Calculated properties

tetragonal copper dialuminide [I4/mcm, No. 140], one Br atom captured by the Al monovacancy, Br coordinated by 6 Al and 4 Cu, vacancy formation energy included, Br referenced to Br2 gas and removed Al to elemental Al by r2SCAN+rVV10 on rescaled r2SCAN geometries (remark: not checked against measurements) => energy of solution ΔE_sol (ZPE not included) 1.75 eV, impurity solution energy after r2SCAN zero-point correction 1.76 eV